[RPBE-D3//r2SCAN+rVV10] HBr adsorbed on F-terminated Si(100)-(2×1) with one F per dimer atom, coverage 0.85 per nm², intact (remark: not checked against measurements): adsorption energy (negative if bound) = -0.15 eV
[optB88-vdW//rev-vdW-DF2] NH3 on Rh(111) with 6.0 preadsorbed NH per nm², 1.01 nm² cell (remark: the same calculation in rev-vdW-DF2 missed its lab check on clean surfaces): adsorption energy E_ads (negative = bound) = -0.70 eV, weakening of adsorption relative to the clean surface (positive if weaker) = 0.43 eV
[r2SCAN+rVV10//rev-vdW-DF2] CH3C(CH3)NC(CH3)N adsorbed on Al/Ni-terminated NiAl(110) (remark: the same calculation in rev-vdW-DF2 missed its lab check): energy of formation from CH4(g), NH3(g) and H2(g) = 4.96 eV
[r2SCAN+rVV10] RuO4 on hydroxyl-covered wurtzite ZnO (10-10) with μ1-OH, bridging OH and H2O densities of 3.0, 3.0 and 3.0 nm⁻², respectively, coverage 0.75 per nm², intact: shortest non-bonded adsorbate Ru to surface O distance = 3.08 Å, largest change in Ru-O bond length on adsorption = 0.011 Å
[LAK on r2SCAN geometries] amorphous multicomponent oxide with In, Ga and Zn cations in a mole ratio of 4:2:3, Zn atom (with a share of the trapped electrons; neighbours O at 1.94, 2.11 and 2.11 Å; nearest metal Ga at 2.46 Å; 4.82 Å from the defect) at interstitial H (charge -1; as a hydroxyl; nearest metals In at 2.3 Å, In at 2.5 Å, Zn at 2.5 Å, In at 2.6 Å and In at 2.8 Å) (remark: such values missed their lab check; a learned potential made the glass; metals trap two of the electrons, and in HSE06 such forms are almost never as stable as charge +1; the sign means little, as η is near 1): ⁶⁷Zn NQCC (C_Q) = -23.0 MHz, EFG tensor asymmetry = 0.90
[CCSD(T)//PBE0-D3(BJ)] gas-phase reaction LaCl → La + Cl (remark: not checked against measurements; a ground state's spin is unsure; spin-orbit coupling is treated only roughly): ΔH_diss(298 K) of the bond = 487.8 kJ/mol
[ωB97M-V//ωB97X-D3(BJ)] gaseous GaCl(NEt2), name: chloro(diethylamido)gallium: anion relaxation energy (E_relaxed − E_neutral geometry) = -0.72 eV
[ωB97X-D3(BJ)] transition state of the gas-phase ligand exchange Co(CH2CHCH2)(CO)3 + SiH3N(CH3)2 → Co(N(CH3)2)(CO)3 + SiH3CH2CHCH2, triplet path: forming Si–C bond length = 2.12 Å, Mayer bond order of the developing silicon–carbon bond = 0.69
[r2SCAN+rVV10] silanol-terminated SiO2(101) in the α-cristobalite structure, αOH = 4.9 OH/nm² (single silanols only), reaction Si-O-H* + HfCl4 → Si-O-HfCl3* + HCl (next cycle's ligand exchange; following O-H* + SiCl4 → O-SiCl3* + HCl and then O-SiCl3* + H2O → O-SiCl2(OH)* + HCl and then O-SiCl2(OH)* + H2O → O-SiCl(OH)2* + HCl and then O-SiCl(OH)2* + H2O → O-Si(OH)3* + HCl; the grafted Si is bonded to one O of the surface), 1.63 nm² cell (remark: this method missed its lab check on barriers): activation barrier relative to the adsorbed state = 0.92 eV, energy of the transition state above the separated reactants = -0.59 eV, activation energy of the reverse reaction starting from the adsorbed products = 0.35 eV, Ea,overall incl. desorption (largest energy increase from any state to a later one) = 0.95 eV
[r²SCAN] 3C-silicon carbide, interstitial W atom (W_{i}) (remark: this charge state isn't settled): shortest W–C bond length, q = +2 = 1.84 Å
[harmonic transition-state theory on optB88-vdW//rev-vdW-DF2] elementary step Al(CH3CH(CH2)CH3)(CH3)* → CH3CH(CH2)CH3* + Al(CH3)* on Al3Ti(110) with Al termination (remark: the same calculation in rev-vdW-DF2 missed its lab check on barriers; no saddle, as the path falls straight to the products): log10 kf(200 °C) in s⁻¹ = 12.3, log10 kf(300 °C) in s⁻¹ = 12.3, log10 kf(400 °C) in s⁻¹ = 12.4, log₁₀(k_−1/s⁻¹), reverse step, per site with θ = 1 for each reacting adsorbate, T = 300 °C = 11.6
[rev-vdW-DF2//r2SCAN+rVV10] initially bare anatase TiO2(101), after replacing 0.9 O per nm² by S, reaction O(surface) + 1/2 S2(g) → S(surface) + 1/2 O2(g), 1.16 nm² cell (remark: not checked against measurements): integral reaction energy at this coverage, averaged from zero coverage = 1.89 eV
[rev-vdW-DF2] Si2Cl6 surface species on a CoSi2(111) slab with silicon termination (remark: this method missed its lab check on binding energies): Gibbs free energy change on adsorption (harmonic) at 200 °C and 10 Pa = 0.83 eV, Gibbs free energy change on adsorption (harmonic) at 300 °C and 10 Pa = 1.09 eV, Gibbs free energy change on adsorption (harmonic) at 400 °C and 10 Pa = 1.34 eV
[optB88-vdW//rev-vdW-DF2] elementary step CH3CH2CHC* + * → CH3CHCHC* + H* on Ru(10-15) (remark: not checked against measurements): ΔrE for separately adsorbed species = -0.56 eV
[HSE06 on r2SCAN geometries] low-density a-InGaZnO4 model with ρ = 5.53 g·cm⁻³, In atom (bonded to 5 O; 3.61 Å from the defect) at interstitial H (charge -1; as H on metal; nearest metals In at 1.9 Å, In at 2.0 Å, In at 3.6 Å, In at 3.7 Å and In at 3.7 Å) (remark: such values missed their lab check, which had only other elements; a learned potential made the glass; usually not the lowest form at this charge): ¹¹⁵In C_Q = -232 MHz
[LAK on r2SCAN geometries] amorphous In-Ga-Zn oxide (In:Ga:Zn = 1:3:2), Ga atom (bonded to 4 O; 3.50 Å from the defect) at an O vacancy (charge +2; the missing O was bonded to 1 In and 2 Ga; nearest metals Ga at 2.2 Å, In at 2.6 Å, Ga at 3.0 Å, Zn at 3.4 Å and In at 3.5 Å) (remark: such values missed their lab check; a learned potential made the glass; includes a lasting rearrangement of the glass): ⁷¹Ga NMR quadrupolar coupling parameter C_Q = 14.9 MHz
[r2SCAN+rVV10] the 180° domain wall on (11-20) in wurtzite InN, the armchair inversion boundary, at -4% biaxial strain across the polar axis (remark: not checked against measurements; one structure has almost no gap): DW energy = 330.9 mJ/m², Peierls energy barrier for one-step translation of the whole domain wall = 323.6 mJ/m²
[harmonic transition-state theory on RPBE//rev-vdW-DF2] reaction Al(C2H5)3* → Al(C2H5)2* + C2H5* on Al-terminated θ-CuAl2(001) precovered with 2.2 dmap per nm², 1.83 nm² cell, dmap: 1-dimethylamino-2-propoxide (remark: the surface itself rearranges; it may split as it lands; the layer rearranges into a higher form than its reference, and a lower one may exist; may be too fast, as any rise to the separated fragments isn't counted; the reactant is unbound in this method, so this means little): log10 kf(200 °C) in s⁻¹ = 1.0, log10 kf(300 °C) in s⁻¹ = 2.9, log10 kf(400 °C) in s⁻¹ = 4.2
[RPBE] niobium metal (#229), in tension along [100], other stresses relaxed: true stress in tension at 1% strain = 1.52 GPa, true stress in tension at 2.5% strain = 3.68 GPa, true stress in tension at 5% strain = 6.86 GPa
[ωB97M-V/SMD//B3LYP-D4 with no outer waters] aqueous [In(NH3)2(OH)(H2O)3]²⁺, distorted octahedral, singlet: lowest Wiberg bond order from In to ammonia = 0.37, highest Wiberg bond order from In to ammonia = 0.38, bond order between indium and coordinated OH⁻ from Wiberg analysis = 0.58, In–OH₂ bond order (Wiberg) = 0.26
[TASK on r2SCAN+rVV10 geometries] zero-bias junction of FE Hf0.5Zr0.5O2(001) (Pca2_1) with Ti-terminated TiN(111) on both sides, 8 cation planes thick, ordered alloy, rock-salt TiN strained to fit the film, abrupt single-domain model, polarization counted from cubic fluorite, with 1/6 O removed for each outermost cation at its top interface, at the bottom electrode (remark: the same calculation in r2SCAN+rVV10 missed its lab check; a band edge is near the Fermi level in r2SCAN+rVV10, so carriers may spill into the film; includes any change in the interface's bonding): change in the interfacial barrier EC − EF on ferroelectric switching (P away from minus toward the electrode) = 0.44 eV
[HSE06] zirconium oxide (#29), Ru substitutional on Zr (Ru_{Zr}), with the pure elements as reservoirs (remark: a hybrid suits this metal reservoir poorly; not checked against measurements): energy of formation for net charge -1 with the electron chemical potential at the VBM = 11.52 eV, energy of formation for net charge -2 with the electron chemical potential at the VBM = 15.34 eV, energy of formation for net charge -4 with the electron chemical potential at the VBM = 24.38 eV
[HSE06 on r2SCAN geometries] amorphous In2O3, In atom (bonded to 6 O; to 5 O without the defect; 3.98 Å from the defect) at an O vacancy holding one H (charge -1; as H on metal; the missing O was bonded to 3 In; nearest metals In at 2.1 Å, In at 2.4 Å, In at 2.5 Å, In at 3.2 Å and In at 3.6 Å) (remark: such values missed their lab check, which had only other elements; a learned potential made the glass; it may ionize in a larger cell; metals trap two of the electrons, and in HSE06 such forms are almost never as stable as charge +1; includes a lasting rearrangement of the glass): ¹¹⁵In C_Q = -315 MHz
[PBEsol on rescaled r2SCAN geometries] tungsten disilicide (#139), free-standing (110) slab, 0.91 nm thick,, 4 atomic layers, 300 K, current along [1-1-1] (remark: not checked against measurements): ballistic Landauer conductance per unit width at μ − EF = -0.2 eV = 9.49 G₀/nm, ballistic Landauer conductance per unit width at μ − EF = -0.1 eV = 8.15 G₀/nm, ballistic Landauer conductance per unit width at μ − EF = +0.1 eV = 5.38 G₀/nm, ballistic Landauer conductance per unit width at μ − EF = +0.2 eV = 5.51 G₀/nm
[binary-encounter-Bethe (BEB) theory on Hartree-Fock orbitals with an ωB97M-V threshold] gaseous ICl, name: iodine monochloride (remark: not checked against measurements): σ_max (total electron-impact ionization) = 8.41 Å², electron energy at the ionization cross section maximum = 60 eV
[B2GP-PLYP-D3(BJ)//ωB97X-D3(BJ)] Cl⁺ fragment ion production via e⁻ + GaF2Cl → GaF2 + Cl⁺ + 2e⁻ in the gas phase (remark: not checked against measurements): thermochemical threshold at 0 K = 16.98 eV
[transition-state theory on ωB97M-V//r2SCAN+rVV10] a-Al2O3 slab with 7.2 surface OH per nm², reaction O-[C3H9Si]* + Mo(MeCp)(CO)2(NO) → O-Mo(CO)2(NO)* + [C3H9Si]MeCp (Mo(MeCp)(CO)2(NO) = dicarbonyl(methylcyclopentadienyl)(nitrosyl)molybdenum) at a full inhibitor layer of (dimethylamino)trimethylsilane (bound by SiMe3(NMe2) + H* → SiC3H9* + C2H7N; 2.7 per nm²), less one molecule per cell,, 1.11 nm² cell, gas at 10 Pa (remark: not checked against measurements; one patch of a glass that a learned potential made; the slab has a lower form; with estimated vibrations): log10 k_fwd (k_fwd in s⁻¹, adsorbed reactant) at 250 °C = -21.5
[PBE0-D3(BJ)/SMD//B3LYP-D4] the aqueous cleavage of the Ga-As bond of Ga(OH)2(H2O)-AsH2 (a cluster model of GaAs) by acetic acid, 3 further explicit waters, etchant at 1 mol/L, a path on which the metal first binds the new group (remark: this method missed its lab check; includes the metal's uptake of water; the metal may hold too few waters): complexation free energy at 25 °C (reactant complex minus separated reactants) = -18.4 kJ/mol, Gibbs energy of the first transition state relative to the separated reactants (3 H transfers, 25 °C) = 67.4 kJ/mol, Gibbs energy of the first intermediate relative to the separated reactants (with the bond whole and no new group other than water on the metal, 25 °C) = 23.8 kJ/mol, Gibbs energy change from the separated reactants to transition state 2 (formation of the Ga–O bond accompanied by hydrogen transfer) at 25 °C = 23.5 kJ/mol, ΔG of the second intermediate vs. separated reactants (bond intact, new ligand other than H2O on the metal, 25 °C) = 10.8 kJ/mol, Gibbs energy ΔG of the post-reactive complex relative to the reactants at infinite separation (25 °C) = -1.0 kJ/mol
[r²SCAN] wurtzite gallium(III) nitride (#186), H-In pair (H_{i}–In_{Ga}), charge +1, Cs symmetry, local vibrational mode: the 6th highest of 6, mostly of atoms other than the defect's H, in a phonon gap (remark: its lab check passed, but had no case like this): Δω_harm (H→D at the defect) = -11.8 cm^-1, ν(H)/ν(D) (harmonic, H → D at the defect) = 1.028, change in harmonic vibrational frequency upon ¹⁵N labeling of one ¹⁴N located 1.03 Å from the H of the defect = -11.9 cm^-1
[r2SCAN-D4/SMD//B3LYP-D4] the aqueous cleavage of the Si-O bond of Si(OH)3-OSi(OH)3 (a cluster model of SiO2) by acetic acid, 3 further explicit waters, etchant at 1 mol/L, associative path (remark: this method missed its lab check; the change with temperature is unreliable): common logarithm of the transition-state theory (TST) rate per bond per second in 1 molar etchant at 80 °C = 1.0
[RPBE//rev-vdW-DF2] MoBr(ads) on B-precovered Mo(110) with an B areal density of 23.2 × 10^14 cm⁻², 1.12 nm² cell (remark: the same calculation in rev-vdW-DF2 missed its lab check on clean surfaces): formation energy referenced to solid Mo and gas-phase HBr and H2 = -3.07 eV
[RPBE on rescaled rev-vdW-DF2 geometries] outward diffusion of O at the Si-terminated C54-TiSi2(111) surface, axes a < b < c, the most weakly bound atom of an adsorbed layer of 4.4 O atoms/nm² (3 per cell), with the others left on the surface, from its most stable site up to 2.15 Å deep to that on the surface (remark: not checked against measurements; the clean surface is partly reconstructed; metastable, as a structure with a displaced host atom lies lower): overall activation energy (no ZPE) = 0.13 eV